Simulation summary

When Li2CdZnP2 [R3m] (-4.5% uniaxial strain along [1-100]) is calculated with PBE+D3, the electron band mass is 0.10 m₀.
We ran r2SCAN on tetragonal ScTaO4 [I-4m2] (-3% [100] uniaxial strain) (remark: doubtful) and found that its electron band mass is 0.52 m₀.
We ran PBEsol on rhombohedral Al5P4As [R3m] and found that its electron band mass is 0.32 m₀.
When HfSi5N8 [I-4] is calculated with LDA, the electron band mass is 0.85 m₀.
We ran PBEsol on tetragonal Hf3ZrO8 [P4/mmm] (remark: doubtful) and found that its electron band mass is 0.88 m₀.
When BaCaTi2O6 [P4/mmm] is calculated with PBE, the electron band mass is 0.60 m₀.
When cubic Cs2CaZnBr6 [Fm-3m] is calculated with PBE, the electron band mass is 0.32 m₀.
When rhombohedral HfSiO4 [R-3m] is calculated with optB86b-vdW, the electron band mass is 0.85 m₀.
When LiNbO3-type ZnGeO3 [R3c] (+2% biaxial strain in the (0001) plane) is calculated with PBEsol, the electron band mass is 0.20 m₀.
We ran PBEsol on monoclinic LaBi3O8 [Cm] ((100) in-plane biaxial strain of +3%) and found that its electron band mass is 1.70 m₀.
When cubic PbSnO3 [Pm-3m] (constrained to the PbTiO3 lattice) is calculated with PBEsol, the electron band mass is 0.31 m₀.
We ran LDA on InBAl2As4 [Pm] and found that its electron band mass is 0.33 m₀.
We ran PBEsol on monoclinic Be3Zn3S4Se2 [Cm] and found that its electron band mass is 0.21 m₀.
When a nanosheet of InTe is calculated with PBEsol, the electron band mass is 0.34 m₀.
We ran r2SCAN on matlockite-type SrFBr and found that its electron band mass is 0.52 m₀.
We ran PBEsol on ScAl3O6 [Cm] (remark: doubtful) and found that its electron band mass is 1.15 m₀.
We ran revPBE on orthorhombic SnPbSi2O8 [Imm2] (at a pressure of 5 GPa) and found that its electron band mass is 0.24 m₀.
We ran LDA on orthorhombic Pb2ZrTiO6 [Pmm2] (+2% strain along the [001] axis, no transverse cell relaxation) and found that its electron band mass is 0.32 m₀.
We ran PBEsol on Ba3Mn2O8 [R-3m] (+1% uniaxial strain along [0001]) and found that its electron band mass is 1.64 m₀.
When Ge4SSe2Te [Pm] (+2% biaxial strain in the (001) plane, other dimensions held) is calculated with r2SCAN, the electron band mass is 0.25 m₀.
We ran PBE on hexagonal In2GaAlS6 [P-6m2] and found that its electron band mass is 0.10 m₀.
We ran WC on ScInN2 [P4/mmm] (+0.75% uniaxial strain along [001]) and found that its electron band mass is 0.11 m₀.
When tetragonal GeSi7 [I-42m] is calculated with GFN1-xTB (tight binding), the electron band mass is 0.37 m₀.
We ran LDA on trigonal TiSi2C3 [P3m1] ((0001) in-plane biaxial strain of -1.5%) and found that its electron band mass is 1.14 m₀.